DFT results

Ga4Zn2Ag5 (C2/m), (100) facet, 9.2 Å film by DFT (PBEsol) -> γ_surf 1.13 J/m2
potassium cadmium trichloride (KCdCl3) (Imma), sulfur replacing chlorine (S_Cl) (4-fold site), 1 in 18 by MS0 (remark: doubtful: it includes the strain energy of another functional's geometry) -> substitutional energy 2.57 eV
PtCo2W (I-4m2), (100) facet, 5.5 Å film by HSE06 hybrid DFT -> work function Φ 4.61 eV
InZn2Au2 (P4/mbm), neutral indium antisite on the zinc site (In_Zn), 30-atom cell by r²SCAN+D3(BJ) -> D(E) averaged from about 0.4 eV below to about 0.4 eV above EF 0.302 states/eV per atom
VS2N3Cl2 (P-1), phosphorus replacing nitrogen (P_N) (next to 1 S and 1 V), 16.7% P by r²SCAN+D3(BJ)-ATM (remark: doubtful: differences from other cells or methods may come from unequal k-meshes, smearings or other settings) -> largest local magnetic moment (spin contribution) 0.874 Bohr magnetons
Al2CuZn2Te6 (P1) by DFT-LDA -> D(E) averaged from about 0.4 eV below to about 0.4 eV above EF 0.364 states/eV per atom
Fe4As3PSe4 (P1) by r2SCAN meta-GGA -> V/N 15.4 Å3/atom
Rh4LaMg (F-43m), neutral magnesium antisite on the lanthanum site (Mg_La), 24-atom cell by r2SCAN meta-GGA -> D(E) averaged from about 0.4 eV below to about 0.4 eV above EF 0.803 states/eV per atom
Sr5Tl3 (Fmmm), neutral Tl vacancy (10-fold site), 32-atom cell by r2SCAN meta-GGA -> D(E) averaged from about 0.4 eV below to about 0.4 eV above EF 1.032 states/eV per atom
AgCu2VSe4 (P-42m), neutral Ag-on-Cu antisite, 32-atom cell, from the pure elements by r²SCAN+rVV10 -> defect formation enthalpy ΔHf 0.71 eV
Co5FeMn2B4 (Cm), neutral manganese antisite on the cobalt site (Mn_Co) (site 4 of 5), 36-atom cell by HSE06 hybrid DFT -> D(E) averaged from about 0.4 eV below to about 0.4 eV above EF 0.203 states/eV per atom, spin polarization near the Fermi level -14.94 %, total spin magnetic moment of the cell 49.75 Bohr magnetons, largest local magnetic moment (spin contribution) 3.204 Bohr magnetons
Ca3Pt2In3 (P31m), Pd substituting for Pt, 1 in 6 by r2SCAN meta-GGA -> substitutional energy 0.45 eV
AgAuPdSc (I-4m2), neutral palladium-site vacancy (V_Pd), 32-atom cell, from the pure elements by PET-OMat-S (machine-learned potential) -> defect formation enthalpy ΔHf 1.74 eV
Zr3Fe2Si4 (C2/m) by DFT (PBEsol) -> formation enthalpy -0.86 eV atom⁻¹
Nb2TaHfS8, selenium replacing sulfur (Se_S) (next to 2 Nb and 1 Ta) in a sheet, 1 in 24 by r2SCAN meta-GGA -> D(E) averaged from about 0.4 eV below to about 0.4 eV above EF 0.369 states/eV per atom
Al2IrLa (Cmcm), (110) facet, 7.8 Å film by MACE-MPA-0 (machine-learned potential) -> γ_surf 1.20 J/m2
In2Mg2Co (P4/mmm) by r2SCAN meta-GGA -> formation enthalpy 0.18 eV atom⁻¹
Zr3GeO8 (I-42m), Na substituting for Zr (8-fold site), 1 in 6 by DFT-LDA -> total spin magnetic moment of the cell 2.997 Bohr magnetons, largest local magnetic moment (spin contribution) 0.450 Bohr magnetons
AlTi2 (P63/mmc), neutral titanium-site vacancy (V_Ti) (11-fold site), 36-atom cell by HSE06 hybrid DFT -> D(E) averaged from about 0.4 eV below to about 0.4 eV above EF 0.706 states/eV per atom
Mo2GaC, (10-10) film, about 8 Å thick, with Sn for the outermost Ga by DFT (PBEsol) -> nearest-neighbor distance averaged over all atoms 2.233 Å, vertical height h between the lowest and highest atoms 7.297 Å, nearest-neighbor distance between a substituted site and the rest of the film 2.888 Å
Fe2PtAl3 (P4/mmm), (101) surface, 11.0 Å film by DFT (PBEsol) -> D(E) averaged from about 0.2 eV below to about 0.2 eV above EF 0.720 states/eV per atom, largest local magnetic moment (spin contribution) 2.647 Bohr magnetons
Fe4TiZr3H4 (Fmm2) by r²SCAN+rVV10 (remark: doubtful) -> magnetic moment per atom 0.35 μB per atom
Al3Ag (Pmmn), (100) facet, 7.3 Å film by OFR2 -> work function Φ 4.04 eV
Ag3Te2 (P-421m) by DFT (PBEsol) -> min. optical phonon freq. at Γ (imag. as negative) 39.40 1/cm
Ba2HfOS3 (Immm), (010) surface, 12.4 Å film by HSE06 hybrid DFT -> computed energy gap 2.32 eV
HfTi2Pt2NiAl3 (Amm2) by DFT (PBEsol) (remark: doubtful: the cell and its end members may not have kept one structure) -> mixing energy relative to Hf3Pt2NiAl3 and Ti3Pt2NiAl3 in the P-62m structure 13.40 meV/atom
Al4Au7PtHf4 (Imm2), close pair by MACE-MPA-0 (machine-learned potential) -> pair binding energy (negative = bound) -0.038 eV
In2Te (P-3m1) by r²SCAN+SOC (remark: doubtful) -> D(E) averaged from about 0.4 eV below to about 0.4 eV above EF 0.271 states/eV per atom
GaAl4P2As3 (R3m), (11-20) surface, 7.9 Å film by rMGGAC -> ionization potential 6.00 eV
IrTiGe (P-6m2), neutral interstitial carbon atom (C_i), 36-atom cell by N12 -> D(E) averaged from about 0.4 eV below to about 0.4 eV above EF 0.601 states/eV per atom
ZrIrP (P-62m), (10-10) surface, 22.1 Å film by MVS -> D(E) averaged from about 0.2 eV below to about 0.2 eV above EF 0.487 states/eV per atom
YAuAgIn, (110) film, about 10 Å thick by DFT (PBEsol) -> unit-cell edge length a 4.862 Å, lattice parameter b 6.876 Å, nearest-neighbor distance averaged over all atoms 2.879 Å, vertical height h between the lowest and highest atoms 8.318 Å